Simulation summary

Crystal  Symmetry  Case  Theory  Remark  Static dielectric constant  lab value
Mg4 S2 Se3 Zn1  Imm2  -  DFT-PBEsol  -  7.6  -
Ba1 I1 K1 O6 Sr1  R3  -  DFT-PBEsol  -  8.9  -
Al5 Ga2 P7  Imm2  -  DFT-PBEsol  -  11.1  -
Al2 Cu2 S1 Se1 Te2  C2  +1.5% uniaxial strain along [010]  DFT-r2SCAN  doubtful  9.6  -
Cs1 Na1 S2  Imm2  -  DFT-PBEsol  -  5.5  -
C1 N2 Si1  Pmn2_1  -  DFT-r2SCAN  -  7.8  -
Mg1 S2 Zn1  I-42d  -  DFT-PBEsol  -  7.8  -
wolframite-type magnesium tungstate  -  -  DFT-PBEsol  -  13.8  static permittivity = 18 (298 K, component eps11, 5-500 kHz)
LiIrSe2  P-3m1  -  DFT-r2SCAN  -  16.6  -
Cd1 F6 Rb2 Zn1  Fm-3m  -  DFT-PBEsol  -  9.3  -
ZrO2  P42/nmc  +3% shear strain between [100] and [001]  r2SCAN+D3(BJ)  -  45.4  unstrained ZrO2 (tetragonal, P42/nmc): static permittivity = 26 (ceramic, 298 K, at 100 kHz)
tin dioxide (SnO2)  Pmn2_1  -  DFT-r2SCAN  doubtful: this method may have relaxed the cell to another structure than the given one  40.0  SnO2 (cassiterite, P42/mnm): static permittivity = 14 (natural mineral grains)
Mg1 Te2 Zn1  I-42d  -  DFT-PBEsol  -  9.6  -
Cl5 F1 Na2 Sn1  Cm  -  DFT-r2SCAN  -  6.5  -
Cd2 Hg1 Mg1 S4  Pm  +1.2% uniaxial strain along [001]  DFT-r2SCAN  -  10.2  -
Hf1 Mg1 O6 Sc1 Y1  R3  -1.2% biaxial strain in the (0001) plane  DFT-r2SCAN  -  15.3  -
Br2 F2 K1 Rb1  I4mm  -  r2SCAN+D4  -  7.6  -
Bi1 Ga1 Mg2 O6  R3  -  DFT-r2SCAN  -  13.1  -
Mg2CdZn2S5  I-4m2  +3% biaxial strain in the (001) plane, other dimensions held  DFT-r2SCAN  -  8.5  -
Ba2 Cl6 Cs1 Na1  R3  -  DFT-r2SCAN  -  6.2  -
Be4 Cd1 Te5  I-4m2  -  DFT-PBEsol  -  9.6  -
Ba2 Cd1 H6  Fm-3m  -  r2SCAN+D3(BJ)  -  19.1  -
La1 S4 Tl2 Y1  P2/m  +1.6% biaxial strain in the (001) plane  DFT-r2SCAN  -  25.4  -
Mg3 S2 Se2 Zn1  R3m  -  r2SCAN+D3(BJ)  -  7.2  -